First-principles data

Crystal & Symmetry & System & Theory & Result \\
\hline
AlCoFeSi & F-43m & (110) facet, slab: large & RPBE & RPBE E_ad(H2O) -0.21 eV \\
CoWB & Pnma & (210) facet, slab: large & RPBE & RPBE E_ad(H2O) -0.65 eV; RPBE E_ad(NH3) -1.08 eV; RPBE adsorption energy difference (H2O minus NH3) 0.43 eV \\
Zr12Li3O8N8 & P2/m & (001) facet, slab: large & RPBE & RPBE E_ad(H2O) -0.60 eV \\
La2BaO4 & Cmcm & (130) facet & RPBE & RPBE E_ad(H2O) -0.70 eV \\